Computed values

We ran AM05 on the (001) surface of BaPtGa (P213) (10.2 Å film) and found that its work function is 2.27 eV.